{"formula": "rhombohedral AlNdH6", "sg": "#166", "xc": "r2SCAN-L", "DOS within ~0.2 eV of E_F [states/eV per atom]": 0.694, "spin polarization near the Fermi level [%]": 100, "max. atomic spin moment m_s [μB]": 2.824}
{"formula": "tetragonal Al5NiCo2 (1 0 0)", "sg": "#107", "case": "5.9 Å thick film", "xc": "DFT (PBEsol)", "DOS within ~0.2 eV of E_F [states/eV per atom]": 0.619}
{"formula": "trigonal Pt2MgSrSi2", "sg": "#164", "xc": "DFT (PBEsol)", "DOS within ~0.2 eV of E_F [states/eV per atom]": 0.382}
{"formula": "tetragonal NbTaTi (1 0 0)", "sg": "#107", "case": "8.2 Å thick film", "xc": "MGGAC", "DOS within ~0.2 eV of E_F [states/eV per atom]": 1.069}
{"formula": "monoclinic InAu5", "sg": "#10", "xc": "DFT (PBEsol)", "DOS within ~0.2 eV of E_F [states/eV per atom]": 0.301, "Hill shear modulus [GPa]": 23.54, "VRH Young's modulus [GPa]": 67.15, "Poisson's ratio (Voigt–Reuss–Hill average)": 0.426, "aggregate compressional wave velocity V_P [km/s]": 3.252, "speed of sound (shear waves, polycrystal) [km/s]": 1.167}
{"formula": "tetragonal IrNb2Si2 (1 0 0)", "sg": "#127", "case": "9.2 Å thick film", "xc": "DFT (r2SCAN)", "DOS within ~0.2 eV of E_F [states/eV per atom]": 0.574}
{"formula": "orthorhombic Ni3V (1 0 0)", "sg": "#59", "case": "4.0 Å thick film", "xc": "r2SCAN+rVV10", "DOS within ~0.2 eV of E_F [states/eV per atom]": 1.149}
{"formula": "orthorhombic Ga2Ca3Ge2 (0 1 0)", "sg": "#71", "case": "8.9 Å thick film", "xc": "DFT (LDA)", "DOS within ~0.2 eV of E_F [states/eV per atom]": 0.530}